Calculated properties

A two-dimensional (2D) nanosheet of ordered W0.5Mo0.5Te2 (Pmn21) (1L nanosheet) was studied in rev-vdW-DF2, where its density of electronic states g(E) within roughly 0.2 eV on either side of the Fermi level equals 0.185 states/eV per atom. Substitutional cadmium on the gallium site in AlGaPdLa (R3m) (1 out of 8) was studied in HSE06 (remark: doubtful: it includes the strain energy of another functional's geometry), where its substitutional energy equals 1.04 eV. The (110) surface of Pt5Pd3 (P4/mmm) (9.8 Å film) was studied in BEEF-vdW, where its density of electronic states g(E) within roughly 0.2 eV on either side of the Fermi level equals 1.803 states/eV per atom. Cu6PtPdMg4 (R-3m) was studied in BEEF-vdW (remark: doubtful: it includes the strain energy of another functional's geometry), where its ΔEf equals -0.29 eV/atom. The (100) surface of MoNb3CN2 (Immm) (slab thickness = 10.9 Å) was studied in WC (remark: doubtful: it includes the strain energy of another functional's geometry), where its γ_surf equals 1.93 J/m2. Within PET-MAD-S 1.6 (machine-learned potential), Al3Ga2Mg2 (C2/m) is found to have a bulk modulus of 63 GPa. The (101) surface of Ag4LaMg5 (P4/mmm) (slab thickness = 9.7 Å) was studied in HISS, where its computed electronic band gap equals 0.00 eV. InAl4LiS4Se4 (P-42m) was studied in HSE06, where its crystal density equals 3.394 g cm⁻³, its average nearest-neighbour interatomic distance equals 2.338 Å, its lattice parameter a equals 5.325 Å, its lattice parameter c equals 11.62 Å, its mean nearest-neighbour (NN) distance of indium for a coordination number of 4 equals 2.579 Å and its mean nearest-neighbour (NN) distance of aluminum for a coordination number of 4 equals 2.341 Å. Within r2SCAN, NiSr3 (P6322) is found to have a stiffness matrix element C44 of 10.81 GPa, a Poisson's ratio (Voigt–Reuss–Hill average) of 0.245, a longitudinal wave velocity of the polycrystalline aggregate of 3.213 km s⁻¹, a polycrystalline transverse sound velocity of 1.867 km s⁻¹ and a Debye temperature derived from elastic moduli of 178.7 K. The (11-20) surface of InCdSbSe (R3m) (slab thickness = 13.4 Å) was studied in HSEsol, where its computed lowest direct band-gap energy E_dir equals 1.263 eV. Within r2SCAN, substitutional hafnium on the zirconium site (15-fold site) in AlZr3C (Cmcm) (1 out of 18) is found to have a lattice parameter a of 3.406 Å, a b-axis lattice constant of 11.66 Å, a lattice parameter c of 9.145 Å, a ⟨dNN⟩ (dopant site, 2-fold coordination) of 2.264 Å and a relative change in volume per atom of -0.310 %. Al2GaPSb2 (Cm) was studied in HSE06, where its computed largest gap near EF equals 1.357 eV and its computed HOMO-LUMO energy gap ΔEHL equals 1.357 eV. ordered Ta0.5Nb0.5SnS2Se2 (P-1) was studied in r2SCAN+SOC (remark: doubtful: it includes the strain energy of another functional's geometry), where its NbSnS2Se2–TaSnS2Se2 mixing energy (C2/m endmembers as reference) equals -1.620 meV per atom. Within WC, a neutral missing indium atom (next to 1 As and 3 P) in Ga5In2P2As5 (Cm) (pure-element reservoirs, 42-atom supercell) (remark: doubtful: it includes the strain energy of another functional's geometry) is found to have an E_form of 3.81 eV. The (10-10) surface of Ga3NiY3Si2 (P-62m) (slab thickness = 17.6 Å) was studied in LDA (remark: doubtful: it includes the strain energy of another functional's geometry), where its γ_surf equals 1.32 J/m2. Within OFR2, Cu8YMg3 (Cm) is found to have a density of electronic states g(E) within roughly 0.4 eV on either side of the Fermi level of 0.461 states/eV per atom. Within vdW-DF2, Sc10Ag8TlCd (I4/mmm) is found to have a density of electronic states g(E) within roughly 0.4 eV on either side of the Fermi level of 1.187 states/eV per atom and a Sc5Ag4Cd–Sc5Ag4Tl mixing energy (P4/mmm endmembers as reference) of -1.974 meV per atom. TeOSe (P21/m) was studied in mTASK, where its computed largest gap near EF equals 2.099 eV and its computed HOMO-LUMO energy gap ΔEHL equals 2.099 eV. Within HSEsol, a neutral missing strontium atom in Nb4Sr3O12 (Im-3) (38-site supercell) is found to have a density of electronic states g(E) within roughly 0.4 eV on either side of the Fermi level of 0.137 states/eV per atom. The (010) surface of Ca2Ni (Pnma) (9.9 Å film) was studied in HSE06, where its work function φ equals 2.94 eV. Within vdW-DF, Ir2ZrSi (Cmcm) (remark: doubtful: it includes the strain energy of another functional's geometry) is found to have a ΔEf of -0.86 eV/atom. Within HSE06, substitutional chlorine on the oxygen site (site 2 of 3) in InKGe2O6 (C2/c) (1 out of 24) is found to have a computed largest gap near EF of 3.818 eV and a computed HOMO-LUMO energy gap ΔEHL of 0.000 eV. Se substituting for P in In3GaPSb3 (R3m) (1 in 4) was studied in r2SCAN, where its substitutional energy equals -0.28 eV. Within HSE06, AlSb (F-43m) is found to have a computed largest gap near EF of 1.767 eV and a computed HOMO-LUMO energy gap ΔEHL of 1.767 eV. Experiment gives it a band gap of 1.62 eV (300 K). SrCa2Zn2 (I4/mmm) was studied in r2SCAN, where its lattice parameter a equals 4.970 Å, its lattice parameter c equals 12.82 Å, its crystal density equals 3.130 g cm⁻³, its average nearest-neighbour interatomic distance equals 3.000 Å and its closest atom–atom distance equals 2.464 Å. Within HISS+SOC, HfTaSn2S8 (C2/m) is found to have a density of electronic states g(E) within roughly 0.4 eV on either side of the Fermi level of 0.158 states/eV per atom. Substitutional scandium on the hafnium site in ZnPt9Hf2 (P4/mmm) (1 out of 8) was studied in PET-MAD-S 1.6 (machine-learned potential), where its substitutional energy equals 0.14 eV. Within HSEsol, ordered Ti4Sn0.5Ge0.5N2O (Imm2) is found to have a density of electronic states g(E) within roughly 0.4 eV on either side of the Fermi level of 0.376 states/eV per atom and a Ti4SnN2O–Ti4GeN2O mixing energy (P-6m2 endmembers as reference) of 4.109 meV per atom. Within LDA, substitutional tin on the gallium site in ordered AgGaS1.5Te0.5 (C2) (1 out of 8) (remark: doubtful: it includes the strain energy of another functional's geometry) is found to have a substitutional energy of 1.43 eV. Within PET-OMat-S (machine-learned potential), substitutional silicon on the phosphorus site (site 5 of 6) in ordered GaP0.75As0.25 (Pm) (1 out of 12) is found to have a substitutional energy of 1.40 eV. The (101) surface of In3Sr2Ba (P4/mmm) (slab thickness = 7.7 Å) was studied in r2SCAN+SOC, where its γ_surf equals 0.67 J/m2. Within r2SCAN, substitutional manganese on the iron site (site 1 of 4) in Fe8Ti3Sc (R3m) (1 out of 24) (remark: doubtful) is found to have a substitutional energy of 0.20 eV.